Calculated properties

Compound, Case, Theory, Remark, Result
the reaction BH* → B* + H* on Ru(10-15), -, harmonic transition-state theory on optB88-vdW//rev-vdW-DF2, the same calculation in rev-vdW-DF2 missed its lab check on barriers, "200 °C forward rate constant, log10(k/s⁻¹) 11.3; 300 °C forward rate constant, log10(k/s⁻¹) 11.6; 400 °C forward rate constant, log10(k/s⁻¹) 11.8; log10 of the reverse rate constant in s⁻¹ at 300 °C, per site at unit coverages 9.4"
the reaction CH2NH* → CH2N* + H* on Al-terminated γ-TiAl(110), -, harmonic transition-state theory on r2SCAN+rVV10//rev-vdW-DF2, the same calculation in rev-vdW-DF2 missed its lab check on barriers; the slab's lower magnetic state isn't used, "200 °C forward rate constant, log10(k/s⁻¹) 8.9; 300 °C forward rate constant, log10(k/s⁻¹) 9.7; 400 °C forward rate constant, log10(k/s⁻¹) 10.3; log10 of the reverse rate constant in s⁻¹ at 300 °C, per site at unit coverages -0.8; log10 of the fraction of gas-phase collisions with the surface that lead to reaction at 300 °C 0.0"
Ir(cyclo[CCHCHCHCH])(cod)* dissociation on Ir(211) (yielding Ir(cod)* + cyclo[CCHCHCHCH]*), "cod: 1,5-cyclooctadiene", harmonic transition-state theory on r2SCAN+rVV10//rev-vdW-DF2, "the same calculation in rev-vdW-DF2 missed its lab check on barriers; no saddle, and the path may rise further", "200 °C forward rate constant, log10(k/s⁻¹) 7.7; 300 °C forward rate constant, log10(k/s⁻¹) 8.6; 400 °C forward rate constant, log10(k/s⁻¹) 9.2; log10 of the reverse rate constant in s⁻¹ at 300 °C, per site at unit coverages 3.7"
the reaction NH3* + F* → NH2* + HF* on Al-terminated Al3Ta(110), -, harmonic transition-state theory on optB88-vdW//rev-vdW-DF2, the same calculation in rev-vdW-DF2 missed its lab check on barriers; a lower minimum lies just before the saddle, "200 °C forward rate constant per site at unit coverages, log10(k/s⁻¹) -2.2; 300 °C forward rate constant per site at unit coverages, log10(k/s⁻¹) 0.4; 400 °C forward rate constant per site at unit coverages, log10(k/s⁻¹) 2.2"